MgCdZnS3 (P3m1) was studied in MACE-MPA-0 (machine-learned potential), where its mean atomic volume equals 18.4 Å3/atom.